First-principles data

r²SCAN+rVV10 predicts that a vacuum-separated Hf0.5Zr0.5O2 (111) slab containing 2 cation planes and constructed from the non-centrosymmetric orthorhombic structure (space group Pca2_1) (polar axis [001], Hf planes alternating with Zr planes, adsorbed F⁻ (positive face) and F on O sites (negative face), each at a coverage of 1 per 45 Å²) (remark: the same calculation in HSE06 missed its lab check; the k-mesh can miss a band edge) has an ionisation energy (from the bulk band edge, polarization's positive face) of 7.80 eV and an ionisation energy (from the bulk band edge, polarization's negative face) of 7.26 eV.
ωB97M-V//ωB97X-D3(BJ) predicts that gaseous PFCl2 (name: dichlorofluorophosphine) has a vertical ionization energy of 10.82 eV.
ωB97X-D3(BJ) predicts that the gas-phase reaction MoOF4 + Si(NH2)4 → Mo(OSi(NH2)3)(NH2)F4 (second reactant: a molecular model of an amino group; surface modeled: silicon nitride) has a Hirshfeld charge on the Mo in the product of 1.03 e and a Hirshfeld charge on the Si in the product of 0.53 e.
LAK on r²SCAN geometries gives Si (Fd-3m) doped with 1.85 at.% substitutional C (9.2×10²⁰ cm⁻³) (periodic charge-neutral doping, pristine r2SCAN lattice constants, SOC not included) (remark: not checked against measurements) a shift on doping of the lowest level into which the conduction band edge splits of -0.013 eV, a spectral weight of the lowest level into which the conduction band edge splits of 88 %, a shift on doping of the second-lowest level into which the conduction band edge splits of 0.186 eV and a spectral weight of the second-lowest level into which the conduction band edge splits of 9 %.
r²SCAN+rVV10 predicts that a free-standing (101) film of 5 cation layers cut from tetragonal (P42/nmc) HfO2 (indexed on a 3.6 × 3.6 × 5.2 Å cell, with 1 × (O added as a peroxide) on each face per 45 Å² cell) (remark: not checked against measurements) has a surface energy (mean of both faces, relative to the crystal and free O2 at 0 K) of 1.49 J/m², an energy relative to the bulk monoclinic (P21/c) phase and free O2 at 0 K of 543.7 meV per cation, an energy of the crystal that it was cut from relative to the bulk monoclinic (P21/c) phase of 127.8 meV per cation, an energy change from the bare film (per O added as a peroxide, taking up O2, negative if favorable) of -0.185 eV, a magnitude of the difference between its faces' vacuum levels of 0.00 eV and a change in ionisation energy from the bare film (from the bulk band edge, mean of both faces) of 0.60 eV.
r2SCAN predicts that an O atom (bonded to 2 In and 2 Ga; to 1 In and 2 Ga without the defect; 2.61 Å from the defect) at an O vacancy (charge +2; the missing O was bonded to 2 In and 1 Ga; nearest metals Ga at 2.5 Å, In at 2.5 Å, In at 2.6 Å, Ga at 2.7 Å and In at 3.4 Å) in amorphous indium gallium oxide with an atomic In:Ga ratio of 1:1 (remark: such values missed their lab check; a learned potential made the glass; the sign means little, as η is near 1) has a quadrupole coupling C_Q of ¹⁷O of -2.58 MHz and a field-gradient asymmetry η of 0.96.
rev-vdW-DF2 predicts that CCHCCO adsorbed on Ru(10-11) has a shortest bond from adsorbate C to surface Ru of 2.08 Å, a longest C-C bond length within the adsorbate of 1.45 Å, a C-H bond length within the adsorbate of 1.10 Å and a C-O bond length within the adsorbate of 1.21 Å.
r2SCAN gives an O atom (bonded to 2 In and 1 Zn; 2.98 Å from the defect) at an O vacancy holding one H (charge -1; as H on metal; the missing O was bonded to 1 In and 3 Zn; nearest metals In at 1.6 Å, In at 1.8 Å, Zn at 2.0 Å, Zn at 3.6 Å and In at 3.9 Å) in amorphous InGaZnO4 (cooled at 270 K/ps) (remark: such values missed their lab check; a learned potential made the glass; metals trap two of the electrons, and in HSE06 such forms are almost never as stable as charge +1; includes a lasting rearrangement of the glass) a quadrupole coupling C_Q of ¹⁷O of 3.96 MHz and a field-gradient asymmetry η of 0.41.
optB88-vdW//rev-vdW-DF2 predicts that CH3CHCH2 adsorbed on Mo(110) (remark: the same calculation in rev-vdW-DF2 missed its lab check on binding energies) has a harmonic free energy of adsorption at 10 Pa (200 °C) of -0.35 eV, a harmonic free energy of adsorption at 10 Pa (300 °C) of -0.08 eV and a harmonic free energy of adsorption at 10 Pa (400 °C) of 0.19 eV.
r²SCAN-D4//ωB97X-D3(BJ) gives the gas-phase ion-pair formation e⁻ + WOCl4(OMe2) → WOCl4⁻ + Me2O⁺ + e⁻ (remark: not checked against measurements) a thermochemical threshold energy at 0 K of 6.77 eV.
LAK on r²SCAN geometries predicts that the Frank partial of interstitial type in InAs (F-43m) (Burgers vector 1/3⟨111⟩, line along ⟨110⟩, fault plane (111), lowest core structure found, dipole array with cores 22 Å apart) (remark: not checked against measurements; the cell has little or no gap, so it may not be converged) has a line energy (core, elastic and stacking fault parts, mean of the As and In cores) of 0.833 eV/Å.
PBEsol ΔSCF on HSE06 geometries gives a Si atom (bonded to 2 O at 1.67 Å, 1 B at 1.94 Å and 1 Ge at 2.42 Å; bonded to the added B; 0.5 Å into the amorphous SiO2 from the interface) at a Si dangling bond (backed by two Si and one Ge, a centre of the Pb family) with B in place of the Si (charge -1; spin moment 1 μB; 1.1 Å into the Si0.5Ge0.5 from the interface) in a stack of SiO2 on Si0.5Ge0.5(001) pseudomorphic to Si (remark: atoms' shifts narrowly missed their lab check; one small model of the interface; the alloy is an ordered stand-in; the frozen core made Si's shifts 12% too large in test molecules) an initial-state part of the Si 2p shift (relative to the same atom without the defect) of -0.58 eV and a final-state (screening) part of the Si 2p shift (relative to the same atom without the defect) of -0.02 eV.
HSE06 (partly with r²SCAN force constants) + T-matrix and Boltzmann transport predicts that Nb on Si's site in diamond cubic Si (Fd-3m) (charge +1, Nb relaxed off the site, no free-carrier scattering) (remark: the same calculation in r2SCAN missed its lab check on dopants that give free carriers; from a small supercell, whose images affect the defect strongly) has a lattice thermal conductivity at 300 K (1e17 defects/cm³) of 173 W/(m K), a lattice thermal conductivity at 300 K (1e18 defects/cm³) of 166 W/(m K), a lattice thermal conductivity at 300 K (1e19 defects/cm³) of 133 W/(m K) and a lattice thermal conductivity at 300 K (1e20 defects/cm³) of 67.9 W/(m K).
PBEsol gives rutile-phase TiO2 ((101) film strained 25% of the way to the lattice of RhO2, space group P21/c, the ideal rutile cell's axes) (remark: not checked against measurements; its symmetry isn't settled) a lattice constant a of 4.596 Å, a lattice constant b of 4.562 Å, a lattice constant c of 2.942 Å, a volume per formula unit of 30.84 Å³ and a largest deviation of a cell angle from 90° of 0.3 degrees.
rev-vdW-DF2 predicts that the reaction Ni(tmeda)Cl* → Ni(tmeda)* + Cl* on Ni-terminated δ-Ni2Si(100) (axes b < a < c) (tmeda: tetramethylethylenediamine) (remark: this method puts whole depositions too far uphill) has a reaction energy (each species adsorbed separately) of -0.43 eV.
HSE06 on r²SCAN geometries predicts that a Zn atom (bonded to 4 O; 2.38 Å from the defect) at interstitial H (charge +1; as a hydroxyl; nearest metals Zn at 2.4 Å, Zn at 2.4 Å, In at 2.5 Å, Zn at 2.8 Å and In at 2.9 Å) in amorphous InGaZnO_x (In/Ga/Zn molar ratio 5/1/6) (remark: such values missed their lab check; a learned potential made the glass) has a quadrupole coupling C_Q of ⁶⁷Zn of -15.9 MHz.
LAK ΔSCF on r²SCAN geometries gives a Hf atom (bonded to 5 O at 1.88 to 2.15 Å; bonded to the added O; 3.4 Å into the amorphous HfO2 from the electrode's outer plane) at interstitial O (4.3 Å into the amorphous HfO2 from the electrode's outer plane) in a stack of a-HfO2 between two TiN(001) contacts (5.2 extra O/nm²) (remark: atoms' shifts narrowly missed their lab check; one small model of the interface; the stack has a lower, rebuilt form; includes a wider rearrangement of the stack; atoms move off their sites; the shift's zero is unsure by a few tenths of an eV; the frozen core made Hf's shifts 21% too large in test molecules) a core-level Hf 4f binding-energy shift (relative to the mean line 3 to 5.5 Å from the metal in the amorphous HfO2 without the defect) of -0.65 eV.
PBEsol + Landauer transport gives 7 atomic layers of N-terminated rocksalt TiN(111) between CsCl-type RhAl(110) leads (layers given from bottom to top, coincidence supercell of 6:10:6 surface cells, strain ≤ 1.7%, close-packed directions rotated by 19° then 19° from one crystal to the next) (remark: the same calculation in r2SCAN missed its lab check on sharp joins of pure metals; an idealized interface) a specific resistance of 5.02 fΩ m², a mean electron reflection probability of 67.6 % and a Landauer conductance per area of 0.1346 ×10¹⁵ S/m².
r²SCAN ΔSCF on r²SCAN+rVV10 geometries predicts that a surface Ir atom (bonded to 9 Ir, and to Cl and W of the adsorbate; 0.2 Å above the adsorbate-free surface's top heavy atom; one of 2 alike) beside reacted WCl6 (split into Cl5W (on Ir) and Cl (on Ir)) on bare Ir(111) (coverage 0.98 per nm²) (remark: its lab check passed, but had no case like this; other products may be lower) has a core-level Ir 4f7/2 binding energy (from the Fermi level, calibrated to one measured line) of 60.61 eV, a core-level Ir 4f7/2 binding-energy shift (relative to the substrate's own line) of -0.20 eV, an initial-state part of the Ir 4f7/2 shift (relative to the substrate's own line) of -0.25 eV and a final-state (screening) part of the Ir 4f7/2 shift (relative to the substrate's own line) of 0.05 eV.
r²SCAN+rVV10 predicts that a 5-atom W cluster on bare tetragonal W2N(001), of the β-Mo2N type (lowest form found, unreacted with the surface) (remark: this method missed its lab check; rests on an intact structure that is metastable against reacting with the surface; the slab's magnetism may be an artefact; the surface is metastable, as it has a lower form) has a binding energy per atom against isolated adatoms (positive if bound) of 0.93 eV, an energy to detach one atom as an isolated adatom of 1.34 eV, an energy per atom relative to the bulk metal of 1.62 eV, a binding energy per atom against free atoms (positive if bound) of 6.73 eV and an energy to split into adsorbed clusters of 3 and 2 atoms of 1.91 eV.
harmonic transition-state theory on rev-vdW-DF2 predicts that CH3CCHCCH3* dissociation to CH3CCHCCH2* + H* over O-precovered (10.9 nm⁻²), Al-terminated θ-CuAl2(001) (supercell area of 1.46 nm²) (remark: this method missed its lab check on clean surfaces' barriers; the surface itself rearranges; the layer has a lower arrangement that the search missed; the barrier may be too high, as the path starts above the reactants' lowest state; the layer rearranges into a higher form than its reference, and a lower one may exist; may include a further rebuilding of the surface) has a log10 of the forward rate constant in s⁻¹ (200 °C) of -5.4, a log10 of the forward rate constant in s⁻¹ (300 °C) of -2.3 and a log10 of the forward rate constant in s⁻¹ (400 °C) of -0.1.
scalar-relativistic ωB97M-V gives a free pair of neutral yttrium and lanthanum atoms (lowest state found, E(AB) − E(A) − E(B)) (remark: not checked against measurements) an interaction energy (2.4 Å apart) of -1.012 eV.
r²SCAN+rVV10 gives (0001)-oriented α-quartz SiO2 with 2 F in place of each of 7.0 O atoms per nm² of its originally bare, siloxane-bridged surface (1.44 nm² supercell) (remark: a rebuilt layer, which a real surface needn't reach) a highest occupied level of the slab's upper half (relative to vacuum) of -9.62 eV and a lowest unoccupied level of the slab's upper half (relative to vacuum) of -2.07 eV.
r²SCAN+rVV10 gives OH occupying one Se site in an unsupported 1T-phase HfSe2 monolayer (remark: such values missed their lab check) a transition level above valence band (+1/-1) of 0.81 eV, a transition level below conduction band (+1/-1) of 0.14 eV and a transition level relative to the vacuum level (+1/-1) of -5.09 eV.